formula & symmetry & system & method & ρ₀λ product (constant mean free path approximation) [×10⁻¹⁶ Ω m²] \\
\hline
A15 V3Ir & Pm-3n & r2SCAN structure & HSE06 hybrid DFT & 15.8 \\